Compound; Symmetry; Method; Remark; Largest persistent d-electron local moment in the paramagnet [Bohr magnetons]; Maximum instantaneous local moment of a d shell [Bohr magnetons]
Pt3CoO6; Cmmm; PBEsol+DMFT; not the ground state; 2.912; 2.930
Au3VY2; R-3m; PBEsol+DMFT; -; 3.063; 3.321